| formula | symmetry | system | theory | computed electronic band gap [eV] |
|---|---|---|---|---|
| SrBrCl | P4/nmm | 1 + 1 superlattice | vdW-DF2 | 3.7 |
| ordered LaPtSb0.25P0.75 | Imm2 | - | r2SCAN-L | 0.0 |
| ScAl2N3 | P3m1 | at 4 GPa | HSE | 4.2 |
| VCrB2 | Amm2 | at 5 GPa | HSE | 0.0 |
| Ta2O3 | C2/c | - | HSE | 0.0 |
| LuInO3 | P2_1/m | - | HSE | 3.7 |
| ordered In0.6Ga0.4P | I-4m2 | - | r2SCANh | 1.8 |
| SrPdAg4 | F-43m | - | HSE | 0.0 |